{"compound": "NiPd3Sb2", "space_group": "Ibam, No. 72", "method": "r²SCAN", "volume-normalised absorption cross-section of a small spherical particle in water over 400–700 nm [μm²/μm³]": 22, "volume-normalised absorption cross-section of a small spherical particle in water over 700–1350 nm [μm²/μm³]": 5.2}